DFT results

According to r²SCAN, kesterite copper zinc silicon sulfide has a density of 4.043 g/cm³, a mean distance to the nearest neighbour of 2.208 Å, a lattice constant a of 5.262 Å, a lattice constant c of 10.35 Å and a mean distance from the Si site to its 4 nearest neighbours of 2.148 Å. Experiment gives Cu2ZnSiS4 (orthorhombic wurtz-stannite, Pmn21) a density of 3.94 g/cm³ (observed).

At the HSE06+D3 level, monoclinic C4H6N2Te3 [P21/c, monoclinic] shows a density of 3.139 g/cm³, a mean distance to the nearest neighbour of 1.342 Å, a lattice constant a of 10.70 Å, a lattice constant b of 23.54 Å, a lattice constant c of 8.087 Å and a β of the conventional cell of 104.9 °.

According to r²SCAN, rhombohedral Hg4Mg3STe6 [R3m, rhombohedral] has a density of 5.987 g/cm³, a mean distance to the nearest neighbour of 2.761 Å, a lattice constant a of 4.548 Å, a lattice constant c of 77.71 Å and a mean distance from the Mg site to its 4 nearest neighbours of 2.755 Å.

According to r²SCAN, orthorhombic Ni3PtCuCo3 [Fmmm, orthorhombic] has a density of 10.98 g/cm³, a mean distance to the nearest neighbour of 2.487 Å, a lattice constant a of 7.315 Å, a lattice constant b of 7.361 Å, a lattice constant c of 13.74 Å and a mean distance from the Cu site to its 12 nearest neighbours of 2.526 Å.

At the r²SCAN+D3(BJ) level, rhombohedral SnInS [R-3m, rhombohedral] shows a density of 5.037 g/cm³, a mean distance to the nearest neighbour of 2.640 Å, a lattice constant a of 4.231 Å, a lattice constant c of 33.88 Å and a mean distance from the S site to its 3 nearest neighbours of 2.599 Å.

According to r²SCAN+D3(BJ), rhombohedral InY3Te6 [R3m, rhombohedral] has a density of 5.628 g/cm³, a mean distance to the nearest neighbour of 2.996 Å, a lattice constant a of 4.332 Å, a lattice constant c of 62.48 Å and a mean distance from the Y site to its 6 nearest neighbours of 3.087 Å.

At the PBEsol level, Ag2AuSn4 [C2/m] shows a density of 8.966 g/cm³, a mean distance to the nearest neighbour of 2.802 Å, a lattice constant a of 7.748 Å, a lattice constant b of 4.474 Å, a lattice constant c of 9.838 Å and a β of the conventional cell of 105.4 °.

At the r²SCAN level, rhombohedral Ru3CaBa2O9 [R-3m, rhombohedral] shows a density of 6.370 g/cm³, a mean distance to the nearest neighbour of 2.147 Å, a lattice constant a of 5.659 Å, a lattice constant c of 21.49 Å and a mean distance from the Ca site to its 12 nearest neighbours of 2.845 Å.

At the r²SCAN level, hexagonal vanadium digermanide (VGe2) [P6222, hexagonal] shows a density of 7.536 g/cm³, a mean distance to the nearest neighbour of 2.584 Å, a lattice constant a of 4.777 Å, a lattice constant c of 6.563 Å and a shortest distance from V to another atom of 2.588 Å. Measurements on it find a = 4.806, c = 6.634 Å (C40 (CrSi2 type), metastable, synthesized at high pressure, X-ray powder diffraction).

According to r²SCAN, SrFeAl2 [Cmcm] (remark: not the ground state) has a density of 3.733 g/cm³, a mean distance to the nearest neighbour of 2.682 Å, a lattice constant a of 4.133 Å, a lattice constant b of 11.57 Å, a lattice constant c of 7.349 Å and a mean distance from the Fe site to its 6 nearest neighbours of 2.545 Å.

According to r²SCAN, monoclinic NiPtGeSi [Pm, monoclinic] has a density of 10.39 g/cm³, a mean distance to the nearest neighbour of 2.356 Å, a lattice constant a of 5.475 Å, a lattice constant b of 3.492 Å, a lattice constant c of 5.926 Å and a β of the conventional cell of 90.41 °.

According to r²SCAN, triclinic InCuSeS [P1, triclinic] (58% unlike-species pairs, P1 ordering) has a density of 5.252 g/cm³, a mean distance to the nearest neighbour of 2.376 Å, a lattice constant a of 6.937 Å, a lattice constant b of 6.939 Å and a lattice constant c of 8.048 Å.

At the r²SCAN level, monoclinic In5Zn3La2 [C2, monoclinic] shows a density of 7.182 g/cm³, a mean distance to the nearest neighbour of 2.818 Å, a lattice constant a of 11.23 Å, a lattice constant b of 6.570 Å, a lattice constant c of 6.573 Å and a β of the conventional cell of 92.50 °.

According to r²SCAN, rhombohedral Ni7Ca3SiGe [R-3m, rhombohedral] (0% unlike-species pairs, R-3m ordering) has a density of 5.900 g/cm³, a mean distance to the nearest neighbour of 2.494 Å, a lattice constant a of 5.184 Å and a lattice constant c of 45.85 Å.

According to r²SCAN, Rh7Au [Fm-3m] has a density of 13.44 g/cm³, a mean distance to the nearest neighbour of 2.716 Å, a lattice constant a of 7.682 Å and a mean distance from the Au site to its 12 nearest neighbours of 2.716 Å.

At the r²SCAN level, tetragonal NbSc2Mg2 [I4/mmm, tetragonal] shows a density of 3.499 g/cm³, a mean distance to the nearest neighbour of 3.032 Å, a lattice constant a of 3.032 Å, a lattice constant c of 23.90 Å and a mean distance from the Nb site to its 12 nearest neighbours of 3.067 Å.

According to r²SCAN+D3(BJ), hexagonal CsAs4N3O6 [P6/mmm, hexagonal] has a density of 3.951 g/cm³, a mean distance to the nearest neighbour of 1.772 Å, a lattice constant a of 5.247 Å, a lattice constant c of 10.06 Å and a mean distance from the Cs site to its 12 nearest neighbours of 3.253 Å.

At the r²SCAN+D3(BJ) level, Li4Ga4Se7Te [P3m1] shows a density of 4.644 g/cm³, a mean distance to the nearest neighbour of 2.528 Å, a lattice constant a of 3.783 Å, a lattice constant c of 28.48 Å and a mean distance from the Li site to its 4 nearest neighbours of 2.557 Å.

At the PBEsol level, trigonal Eu2H3F [P-3m1, trigonal] shows a density of 7.379 g/cm³, a mean distance to the nearest neighbour of 2.360 Å, a lattice constant a of 3.869 Å, a lattice constant c of 5.659 Å and a mean distance from the F site to its 14 nearest neighbours of 2.777 Å.

At the PBEsol level, orthorhombic strontium titanate (SrTiO3) [Amm2, orthorhombic] shows a density of 5.154 g/cm³, a mean distance to the nearest neighbour of 2.067 Å, a lattice constant a of 3.890 Å, a lattice constant b of 5.510 Å, a lattice constant c of 5.516 Å and a mean distance from the Sr site to its 12 nearest neighbours of 2.755 Å. In experiments on SrTiO3 (Pm-3m), the density is 5.12 g/cm³ (293 K).

According to rVV10, triclinic C24H20ClNO2Se2 [P-1, triclinic] has a density of 1.696 g/cm³, a mean distance to the nearest neighbour of 1.203 Å, a lattice constant a of 9.237 Å, a lattice constant b of 9.495 Å, a lattice constant c of 13.32 Å and a mean distance from the Se site to its 2 nearest neighbours of 1.930 Å.

According to PBEsol, V2Co3Pd [C2] has a density of 9.142 g/cm³, a mean distance to the nearest neighbour of 2.494 Å, a lattice constant a of 4.368 Å, a lattice constant b of 7.761 Å, a lattice constant c of 4.348 Å and a β of the conventional cell of 108.4 °.

At the r²SCAN level, Heusler GaFe2Ti (under biaxial strain of -1.5% in the (001) plane) shows a density of 7.979 g/cm³, a mean distance to the nearest neighbour of 2.494 Å, a shortest distance from Ti to its first shell of neighbours of 2.494 Å, a longest distance from Ti to its first shell of neighbours of 2.494 Å and a strain normal to the (001) plane of -1.346 %.

According to r²SCAN+rVV10, trigonal Mn6SiC2F6 [P-31m, trigonal] has a density of 4.585 g/cm³, a mean distance to the nearest neighbour of 2.085 Å, a lattice constant a of 5.560 Å, a lattice constant c of 6.708 Å and a mean distance from the Mn site to its 6 nearest neighbours of 2.201 Å.